Computed values

* transition state of the gas-phase oxidative addition Ir(EtCp) + HI → IrH(EtCp)I, along the triplet reaction path: ωB97X-D3(BJ) I-H distance (breaking bond) 1.64 Å, I-H Mayer bond order (breaking bond) 0.88, Ir-I distance (forming bond) 2.59 Å, Ir-I Mayer bond order (forming bond) 0.63, Ir-H distance (forming bond) 2.53 Å, Ir-H Mayer bond order (forming bond) 0.09
* reactant complex of the gas-phase oxidative addition Ir(MeCp) + HI → IrH(MeCp)I, multiplicity = 3: ωB97X-D3(BJ) I-H distance (bond that the reaction breaks) 1.62 Å, I-H Mayer bond order (bond that the reaction breaks) 0.93, Ir-I distance (bond that the reaction forms) 2.54 Å, Ir-I Mayer bond order (bond that the reaction forms) 0.73, Ir-H distance (bond that the reaction forms) 3.40 Å, Ir-H Mayer bond order (bond that the reaction forms) 0.03
* gas-phase transition state leading from RhCl(CO)2 and HI to the oxidative-addition product RhHClI(CO)2, on the singlet potential energy surface: ωB97X-D3(BJ) I-H distance (breaking bond) 1.66 Å, I-H Mayer bond order (breaking bond) 0.83, Rh-I distance (forming bond) 2.71 Å, Rh-I Mayer bond order (forming bond) 0.50, Rh-H distance (forming bond) 2.13 Å, Rh-H Mayer bond order (forming bond) 0.14